Simulation summary

| Crystal | Space group | System | Theory | Remark | Result |
|---|---|---|---|---|---|
| SrPtAl2Si | I4mm | - | optB88-vdW | - | formation energy per atom -0.8 eV/atom |
| Cd2Mg4S3Te3 | P1 | - | DFT-r2SCAN | - | hole conductivity effective mass (directional harmonic mean) 0.573 m_0 |
| Y3ScO6 | R-3 | - | r²SCAN+D3(BJ) | without LO-TO splitting | maximum zone-center phonon frequency (no LO-TO splitting) 643 cm⁻¹ |
| S3SeSn2 | R-3m | +2.4% biaxial strain in the (0001) plane | DFT-HSE06 | - | computed bandgap 1.5 eV |